DFT results

* neutral Sc atom interacting with a neutral Zr atom in vacuum, lowest-energy spin-unrestricted solution found: scalar-relativistic r²SCAN spin-squared expectation value ⟨S²⟩ at 1.2 Å 3.76, spin-squared expectation value ⟨S²⟩ at 1.3 Å 3.76, spin-squared expectation value ⟨S²⟩ at 1.4 Å 3.77, spin-squared expectation value ⟨S²⟩ at 1.5 Å 0.76, spin-squared expectation value ⟨S²⟩ at 1.6 Å 0.76, spin-squared expectation value ⟨S²⟩ at 1.8 Å 0.77
* an isolated pair of neutral Ne and Mg atoms, lowest electronic state found, spin-unrestricted: scalar-relativistic r²SCAN spin-squared expectation value ⟨S²⟩ at 1.4 Å 0.00, spin-squared expectation value ⟨S²⟩ at 1.5 Å 0.00, spin-squared expectation value ⟨S²⟩ at 1.6 Å 0.00, spin-squared expectation value ⟨S²⟩ at 1.8 Å 0.00, spin-squared expectation value ⟨S²⟩ at 2 Å 0.00, spin-squared expectation value ⟨S²⟩ at 2.2 Å 0.00
* neutral Mg atom interacting with a neutral Kr atom in vacuum, lowest-energy spin-unrestricted solution found: scalar-relativistic r²SCAN spin-squared expectation value ⟨S²⟩ at 1.8 Å 0.00, spin-squared expectation value ⟨S²⟩ at 2 Å 0.00, spin-squared expectation value ⟨S²⟩ at 2.2 Å 0.00, spin-squared expectation value ⟨S²⟩ at 2.4 Å 0.00, spin-squared expectation value ⟨S²⟩ at 2.6 Å 0.00, spin-squared expectation value ⟨S²⟩ at 2.8 Å 0.00
* an isolated pair of neutral I and Au atoms, lowest electronic state found, spin-unrestricted: scalar-relativistic r²SCAN spin-squared expectation value ⟨S²⟩ at 1.5 Å 0.00, spin-squared expectation value ⟨S²⟩ at 1.6 Å 0.00, spin-squared expectation value ⟨S²⟩ at 1.8 Å 0.00, spin-squared expectation value ⟨S²⟩ at 2 Å 0.00, spin-squared expectation value ⟨S²⟩ at 2.2 Å 0.00, spin-squared expectation value ⟨S²⟩ at 2.4 Å 0.00
* an isolated pair of neutral Rb and Mo atoms, lowest electronic state found, spin-unrestricted: scalar-relativistic r²SCAN spin-squared expectation value ⟨S²⟩ at 2.4 Å 8.91, spin-squared expectation value ⟨S²⟩ at 2.6 Å 8.95, spin-squared expectation value ⟨S²⟩ at 2.8 Å 8.98, spin-squared expectation value ⟨S²⟩ at 3 Å 9.01
* neutral Ga atom interacting with a neutral W atom in vacuum, lowest-energy spin-unrestricted solution found: scalar-relativistic r²SCAN spin-squared expectation value ⟨S²⟩ at 2.4 Å 8.77
* neutral Pd atom interacting with a neutral Cd atom in vacuum, lowest-energy spin-unrestricted solution found: scalar-relativistic r²SCAN spin-squared expectation value ⟨S²⟩ at 0.35 Å 6.24, spin-squared expectation value ⟨S²⟩ at 0.4 Å 12.03, spin-squared expectation value ⟨S²⟩ at 0.45 Å 6.05, spin-squared expectation value ⟨S²⟩ at 0.5 Å 12.03, spin-squared expectation value ⟨S²⟩ at 0.6 Å 0.00, spin-squared expectation value ⟨S²⟩ at 0.7 Å 0.00
* neutral N atom interacting with a neutral Rb atom in vacuum, lowest-energy spin-unrestricted solution found: scalar-relativistic r²SCAN spin-squared expectation value ⟨S²⟩ at 0.45 Å 2.00, spin-squared expectation value ⟨S²⟩ at 0.5 Å 0.00, spin-squared expectation value ⟨S²⟩ at 0.6 Å 0.00, spin-squared expectation value ⟨S²⟩ at 0.7 Å 0.00, spin-squared expectation value ⟨S²⟩ at 0.8 Å 0.00, spin-squared expectation value ⟨S²⟩ at 0.9 Å 0.00
* neutral H atom interacting with a neutral Ne atom in vacuum, lowest-energy spin-unrestricted solution found: scalar-relativistic r²SCAN spin-squared expectation value ⟨S²⟩ at 0.05 Å 0.75, spin-squared expectation value ⟨S²⟩ at 0.07 Å 0.75, spin-squared expectation value ⟨S²⟩ at 0.1 Å 0.75, spin-squared expectation value ⟨S²⟩ at 0.125 Å 0.75, spin-squared expectation value ⟨S²⟩ at 0.15 Å 0.75, spin-squared expectation value ⟨S²⟩ at 0.2 Å 0.75
* neutral Ga atom interacting with a neutral Se atom in vacuum, lowest-energy spin-unrestricted solution found: scalar-relativistic r²SCAN spin-squared expectation value ⟨S²⟩ at 2 Å 0.76
* an isolated pair of neutral P and Rh atoms, lowest electronic state found, spin-unrestricted: scalar-relativistic r²SCAN spin-squared expectation value ⟨S²⟩ at 0.2 Å 0.00, spin-squared expectation value ⟨S²⟩ at 0.25 Å 0.00, spin-squared expectation value ⟨S²⟩ at 0.3 Å 0.00, spin-squared expectation value ⟨S²⟩ at 0.35 Å 2.02, spin-squared expectation value ⟨S²⟩ at 0.4 Å 2.02, spin-squared expectation value ⟨S²⟩ at 0.45 Å 2.02
* an isolated pair of neutral Cr and Hg atoms, lowest electronic state found, spin-unrestricted: scalar-relativistic r²SCAN spin-squared expectation value ⟨S²⟩ at 2.2 Å 12.01, spin-squared expectation value ⟨S²⟩ at 2.4 Å 12.01, spin-squared expectation value ⟨S²⟩ at 2.6 Å 12.01
* neutral Sc atom interacting with a neutral Pb atom in vacuum, lowest-energy spin-unrestricted solution found: scalar-relativistic r²SCAN spin-squared expectation value ⟨S²⟩ at 0.7 Å 3.77, spin-squared expectation value ⟨S²⟩ at 0.8 Å 3.76, spin-squared expectation value ⟨S²⟩ at 0.9 Å 3.76, spin-squared expectation value ⟨S²⟩ at 1 Å 3.76, spin-squared expectation value ⟨S²⟩ at 1.1 Å 3.76, spin-squared expectation value ⟨S²⟩ at 1.2 Å 0.75
* an isolated pair of neutral Zn and Pb atoms, lowest electronic state found, spin-unrestricted: scalar-relativistic r²SCAN spin-squared expectation value ⟨S²⟩ at 1.4 Å 2.01, spin-squared expectation value ⟨S²⟩ at 1.5 Å 2.01, spin-squared expectation value ⟨S²⟩ at 1.6 Å 2.01, spin-squared expectation value ⟨S²⟩ at 1.8 Å 2.01, spin-squared expectation value ⟨S²⟩ at 2 Å 2.01, spin-squared expectation value ⟨S²⟩ at 2.2 Å 2.02
* neutral Cl atom interacting with a neutral Fe atom in vacuum, lowest-energy spin-unrestricted solution found: scalar-relativistic r²SCAN spin-squared expectation value ⟨S²⟩ at 1.8 Å 3.83
* neutral Al atom interacting with a neutral Ag atom in vacuum, lowest-energy spin-unrestricted solution found: scalar-relativistic r²SCAN spin-squared expectation value ⟨S²⟩ at 0.5 Å 0.00, spin-squared expectation value ⟨S²⟩ at 0.6 Å 0.00, spin-squared expectation value ⟨S²⟩ at 0.7 Å 0.00, spin-squared expectation value ⟨S²⟩ at 0.8 Å 2.01, spin-squared expectation value ⟨S²⟩ at 0.9 Å 6.00, spin-squared expectation value ⟨S²⟩ at 1 Å 2.16